DFT results

## NpRh2Ge2 (I4/mmm, tetragonal)
r²SCAN results
formation energy: -0.80 eV/atom